Calculated properties

Calculations on a neutral Zn vacancy (site 2 of 2) in HZn2BO4 (P21) (32-atom cell, from the pure elements) with DFT-LDA (remark: doubtful: it includes the strain energy of another functional's geometry) yield a formation energy of 6.55 eV.
With PET-MAD-S 1.6 (machine-learned potential), we obtain for a neutral Ge vacancy (site 11 of 14) in SnGe7 (Pm) (32-atom cell, Ge-rich) a formation energy of 1.89 eV.
With LAK, we obtain for a neutral Bi vacancy in Bi2AsSe (R-3m) (28-atom cell, from the pure elements) (remark: doubtful: it includes the strain energy of another functional's geometry) a formation energy of -1.53 eV.
With PET-OMat-S (machine-learned potential), we obtain for a neutral Y-on-Li antisite (site 1 of 2) in Li2LaYTe4 (P2/m) (32-atom supercell, referenced to the pure elements) a formation energy of -0.47 eV.
Calculations on a neutral O vacancy (site 3 of 3) in Pb2HfNbO6 (I4mm) (30-atom cell, from the pure elements) with MACE-MPA-0 (machine-learned potential) yield a formation energy of 5.20 eV.
With DFT (PBEsol), we obtain for a neutral Pd-site vacancy (site 1 of 2) in Ba2Pd6SnSb (C2/m) (30-atom supercell, referenced to the pure elements) a formation energy of 0.80 eV.
With BEEF-vdW, we obtain for a neutral B-on-Rh antisite (site 3 of 4) in Rh4Cu2B3 (Amm2) (36-atom supercell, referenced to the pure elements) (remark: doubtful: it includes the strain energy of another functional's geometry) a formation energy of 3.42 eV.
Calculations on a neutral Al-site vacancy in Hf2NbAl (P4/mmm) (32-atom supercell, referenced to the pure elements) with r2SCAN meta-GGA yield a formation energy of 3.12 eV.
Calculations on a neutral Sb-on-Ti antisite (next to 4 Sb and 8 Ti) in Ti5In2Sb (I4/mmm) (32-atom supercell, referenced to the pure elements) with r2SCAN meta-GGA yield a formation energy of 0.78 eV.
Calculations on a neutral Tl-site vacancy (site 1 of 2) in Tl6SI4 (P4/mnc) (44-atom supercell, referenced to the pure elements) with r²SCAN+rVV10 yield a formation energy of 1.88 eV.
Calculations on neutral H at an interstitial site in TaNb5P6 (C2) (36-atom supercell, referenced to the pure elements) with HSE06 hybrid DFT (remark: doubtful: it includes the strain energy of another functional's geometry) yield a formation energy of -0.10 eV.
With DFT (PBEsol), we obtain for a neutral Bi vacancy in FeBiO4 (Cmmm) (24-atom cell, from the pure elements) (remark: doubtful) a formation energy of 4.95 eV.
With DFT (PBEsol), we obtain for a neutral Sr-site vacancy in BaSrCoWO6 (F-43m) (40-atom supercell, referenced to the pure elements) (remark: not the ground state) a formation energy of 5.73 eV.
With HSE06 hybrid DFT, we obtain for a neutral O-site vacancy (next to 1 Mg, 2 Si and 1 Zn) in MgZn3Si2O8 (Imm2) (28-atom supercell, referenced to the pure elements) a formation energy of 5.95 eV.
With HSE06 hybrid DFT, we obtain for neutral Li at an interstitial site in CdZn4Se4Te (Cm) (30-atom supercell, referenced to the pure elements) (remark: doubtful: it includes the strain energy of another functional's geometry) a formation energy of 0.47 eV.
With r2SCAN meta-GGA, we obtain for a neutral Fe-site vacancy (12-fold site) in Fe7GaN2 (Fm-3m) (40-atom supercell, referenced to the pure elements) a formation energy of 1.05 eV.
Calculations on a neutral native N interstitial in NbMoN2 (Pmma) (32-atom supercell, referenced to the pure elements) with PET-MAD-S 1.6 (machine-learned potential) yield a formation energy of 1.97 eV.
With r2SCAN meta-GGA, we obtain for a neutral Sc-site vacancy (site 1 of 2) in Sc8InS4 (I4/m) (26-atom supercell, referenced to the pure elements) a formation energy of 1.92 eV.
With DFT (PBEsol), we obtain for a neutral Ni-site vacancy (13-fold site) in Ni5Si2 (Cccm) (silicon-rich, 28 atoms/cell) (remark: doubtful: it relaxed to a cell whose proportions differ from the given one's by over 8%) a formation energy of 0.69 eV.
Calculations on a neutral O-site vacancy (site 2 of 3) in Ca2Cr3O8 (C2/m) (26-atom supercell, referenced to the pure elements) with HSE06 hybrid DFT (remark: doubtful: it includes the strain energy of another functional's geometry) yield a formation energy of 2.61 eV.
With r2SCAN meta-GGA, we obtain for a neutral As-on-In antisite in InAlAsSb (P3m1) (36-atom supercell, referenced to the pure elements) a formation energy of 1.89 eV.
With r²SCAN+SOC, we obtain for a neutral W-site vacancy (site 2 of 3) in W3MoSi2C6 (P3m1) (48-atom supercell, referenced to the pure elements) (remark: doubtful: it includes the strain energy of another functional's geometry) a formation energy of 2.08 eV.
With DFT-LDA, we obtain for a neutral O-site vacancy (5-fold site) in orthorhombic Cd2SnO4 (28-atom supercell, referenced to the pure elements) (remark: doubtful: it includes the strain energy of another functional's geometry) a formation energy of 3.69 eV.
With optB88-vdW, we obtain for a neutral Pd-site vacancy in Ba3PdSn3 (P-1) (28-atom supercell, referenced to the pure elements) (remark: doubtful: it includes the strain energy of another functional's geometry) a formation energy of 1.42 eV.
Calculations on a neutral C-site vacancy (site 1 of 2) in Zr4GaC3 (P6_3/mmc) (48-atom supercell, referenced to the pure elements) with HSE06 hybrid DFT (remark: doubtful: it includes the strain energy of another functional's geometry) yield a formation energy of 1.87 eV.
With HSE06 hybrid DFT, we obtain for a neutral B vacancy (site 2 of 2) in GaB4P5 (Imm2) (30-atom cell, from the pure elements) (remark: doubtful: it includes the strain energy of another functional's geometry) a formation energy of 4.49 eV.
Calculations on a neutral Cr-on-Ti antisite in Cr2TiO4 (Fddd) (28-atom supercell, referenced to the pure elements) with DFT (PBEsol) yield a formation energy of 3.75 eV.
Calculations on a neutral In vacancy (site 3 of 4) in In2Ga2PAs3 (Pm) (32-atom cell, from the pure elements) with SCAN+rVV10 (remark: doubtful: it includes the strain energy of another functional's geometry) yield a formation energy of 3.56 eV.
With HSE06 hybrid DFT, we obtain for a neutral Au-site vacancy in Pd5AuCu2 (I4/mmm) (32-atom supercell, referenced to the pure elements) (remark: doubtful: it includes the strain energy of another functional's geometry) a formation energy of 1.31 eV.
With AM05, we obtain for a neutral Cu-site vacancy in Pd2CuIn (P4/mmm) (32-atom supercell, referenced to the pure elements) (remark: doubtful: it includes the strain energy of another functional's geometry) a formation energy of 1.14 eV.
Calculations on a neutral Sn-site vacancy (site 2 of 2) in Sn4PtS10 (P-3m1) (45-atom supercell, referenced to the pure elements) with vdW-DF2 (remark: doubtful: it includes the strain energy of another functional's geometry) yield a formation energy of 2.28 eV.
Calculations on a neutral Mo-site vacancy in TiMoPd6 (Pmm2) (32-atom supercell, referenced to the pure elements) with HSE06 hybrid DFT (remark: doubtful: it includes the strain energy of another functional's geometry) yield a formation energy of 1.13 eV.